DFT results

Q: What does DFT (PBE) give for the (010) surface of YSc2N3 in Immm (7.0 Å film)?
A: The ionisation energy is 3.34 eV.

Task: estimate the DFT (r2SCAN) result for a neutral vacant P site (site 1 of 2) in ordered GaP0.5As0.5 in Cm, No. 8 (32-atom cell).
Answer: average outward relaxation of the first-neighbor shell around the defect -0.164 Å and maximum host-atom displacement 0.732 Å

Task: estimate the DFT (PBE) result for the (001) face of sanmartinite (ZnWO4) (7.5 Å film).
Answer: mean nearest-neighbour distance 1.843 Å, slab thickness d between the centres of the outermost atoms 7.095 Å and minimum nearest-neighbour distance 1.764 Å

Task: estimate the DFT (r2SCAN) result for Y2Sc4AlGaN8 in P1.
Answer: mean bond length at the Ga site for 5-fold coordination 2.164 Å